Simulation summary

orthorhombic CuRuO4 in Cmmm, no. 65 by r2SCAN+U → E_form -0.90 eV per atom
orthorhombic Pd2VSe4 in Pbam, no. 55 by r2SCAN → E_form -0.51 eV per atom
tetragonal CoZn2 in I4/mmm, no. 139 by PBEsol+DMFT at 600 K with a fixed double counting, paramagnetic → DMFT-calculated electronic gap of the paramagnet 0.0 eV, DMFT mass renormalization 1.78, DMFT-calculated electronic heat capacity coefficient per f.u. 9.0 mJ/(mol K²), maximum instantaneous local moment along a single axis (DMFT) 1.33 μ_B, largest persistent on-site moment along one axis in the paramagnetic DMFT solution 0.48 μ_B
Cs2NaMoCl6 double perovskite in Fm-3m by r2SCAN+U+rVV10 → B_0 27 GPa
orthorhombic MnInAl2 in Cmcm, no. 63 by r2SCAN → mass density 5.33 g/cc, decomposition energy (negative if stable) 36 meV/atom, cohesive energy (E_coh) 3.36 eV per atom, DOS at the Fermi level 0.38 per eV per atom
tetragonal MnTlAs in P4/nmm, no. 129 by r2SCAN → r2SCAN saturation magnetization μ_0M_s 0.00 T
triclinic Y2IrO5 in P-1, no. 2 by r2SCAN → mass density 7.09 g/cc, decomposition energy (negative if stable) 184 meV/atom, cohesive energy (E_coh) 6.31 eV per atom
orthorhombic Co2Ni4N in Cmmm, no. 65 by r2SCAN → B_0 208 GPa